DFT results

DFT-PBEsol gives Cr-site Pd in rock-salt chromium nitride (space group Fm$\bar{3}$m) (substitution level 1/16) (remark: not the ground state) a cell parameter a of 4.087 Å and a mean distance between the dopant and its 6 nearest neighbours of 2.141 Å.